diffusion of the interstitial C along the Σ3 (112)[1-10] symmetric tilt grain boundary in CsCl-type RhAl by RPBE (remark: not checked against measurements) => defect segregation energy with respect to bulk RhAl (negative = bound) -1.81 eV